Calculated properties

We ran r2SCAN with a full core hole on an O atom (neighbours Ga at 1.90 Å (which has 4 O), Ga at 1.91 Å (4 O), Zn at 1.95 Å (4 O), Zn at 2.27 Å (4 O); 1.59 Å from the defect) at an O vacancy (charge +2; the missing O was bonded to 1 In, 1 Ga and 2 Zn; nearest metals Zn at 2.1 Å, Zn at 2.3 Å, Ga at 2.3 Å, In at 2.6 Å and Ga at 2.9 Å) in amorphous InGaZnO_x (In/Ga/Zn molar ratio 1/1/4) (1 eV broadening, energy scale calibrated to ZnO's measured peak) (remark: not checked against measurements; a learned potential made the glass) and found that its maximum cross-section σ_max of the 1st of 2 O K-edge absorption peaks is 1.40 Mb and its oxygen K-edge photoabsorption cross section at peak 2 of 2 is 0.39 Mb.
We ran r2SCAN on F-decorated O vacancy near the interface of amorphous La2O3 on amorphous SiO2 (2.4 Å into the amorphous La2O3 from interface 1) (remark: one site in one model; shallow levels aren't counted; includes a wider rearrangement of the stack) and found that its q(EF = E_VBM), a-La2O3 is 1 e and its most stable charge state when EF lies at the CBM of a-La2O3 is -1 e.